Relaxed structures from a DFT study of a free-standing (100) film of 4 cation layers cut from antipolar orthorhombic (Pbca) ZrO2; indexed on a 10.1 × 5.3 × 5.1 Å cell, bare

They can include metastable forms, forms that only their symmetry keeps from distorting, and reference structures, such as a clean host or a free molecule. Many lattices were held, and may come from another functional. Learned potentials proposed many of the starting structures, and made any amorphous part.

A film (16 O and 8 Zr atoms), relaxed in r2SCAN+rVV10:
24
Lattice="5.0853 0 0 0 5.2627 0 0 0 23.9" pbc="T T F"
O 0.223 1.079 7.018
O 2.766 3.71 7.018
Zr 4.091 2.361 7.894
Zr 1.548 4.992 7.894
O 2.642 1.226 8.751
O 0.099 3.857 8.75
O 4.967 1.512 9.738
O 2.425 4.143 9.738
Zr 3.485 0.382 10.635
Zr 0.942 3.013 10.635
O 2.323 1.767 11.547
O 4.865 4.398 11.547
O 4.94 1.874 12.354
O 2.398 4.506 12.354
Zr 1.172 0.645 13.266
Zr 3.715 3.276 13.266
O 2.621 1.759 14.166
O 0.079 4.39 14.166
O 0.297 1.479 15.146
O 2.84 4.11 15.147
Zr 1.744 2.617 16.005
Zr 4.287 5.248 16.006
O 2.962 1.334 16.882
O 0.419 3.965 16.882
